{"compound": "intermetallic ZrTi₂Bi(0 1 0)", "space_group": "Cmcm", "method": "r²SCAN", "E_surf [J m-2]": 1.04}
{"compound": "WCr2", "space_group": "Fd-3m", "system": "(100) surface, no spin", "method": "r²SCAN", "E_surf [J m-2]": 3.55}
{"compound": "intermetallic Th₂Cu₂Sn(3 0 1)", "space_group": "P4/mbm", "method": "r²SCAN", "E_surf [J m-2]": 1.26}
{"compound": "L12-ordered Cu₃Ag(1 1 0)", "method": "r²SCAN", "E_surf [J m-2]": 1.46}
{"compound": "NaMo₃Te₃ (sodium molybdenum telluride)", "space_group": "P6₃/m", "system": "(101̄0) slab", "method": "r2SCAN+rVV10", "E_surf [J m-2]": 0.27}
{"compound": "Ca3Al3N5", "space_group": "P-1", "system": "(-111) surface", "method": "r²SCAN", "E_surf [J m-2]": 1.43}
{"compound": "Nb2Ir2GeSi", "space_group": "P21/c", "system": "(10-1) surface", "method": "r²SCAN", "E_surf [J m-2]": 2.19}
{"compound": "GeSi7", "space_group": "P-43m", "system": "(311) surface", "method": "r²SCAN", "E_surf [J m-2]": 1.45}
{"compound": "Zn₂SnGeN₄(0 1 0)", "space_group": "Pmn2₁", "method": "r²SCAN", "E_surf [J m-2]": 1.12}
{"compound": "Zr₆Sb₂N(0 1 0)", "space_group": "C2/m", "method": "r²SCAN", "E_surf [J m-2]": 1.70}
{"compound": "Tc2Fe3Al4", "space_group": "P-3m1", "system": "(11-20) surface", "method": "r²SCAN", "E_surf [J m-2]": 2.00}
{"compound": "niccolite (NiAs)", "system": "(101̄0) slab, treated as non-magnetic", "method": "GGA-PBEsol", "E_surf [J m-2]": 1.01}
{"compound": "TlSe-type TlInTe₂(3 2 1)", "method": "r2SCAN+rVV10", "E_surf [J m-2]": 0.38}
{"compound": "intermetallic Hf₄NiGa(1 0 0)", "space_group": "P4/mcc", "system": "treated as non-magnetic", "method": "GGA-PBEsol", "E_surf [J m-2]": 2.07}
{"compound": "Ta4Ru", "space_group": "I4/m", "system": "(231) surface", "method": "r2SCAN+rVV10", "E_surf [J m-2]": 3.33}
{"compound": "CaZrNi₂As₂ (calcium zirconium nickel arsenide)", "space_group": "P6₃/mmc", "system": "(0001) slab, treated as non-magnetic", "method": "r2SCAN+rVV10", "E_surf [J m-2]": 1.44}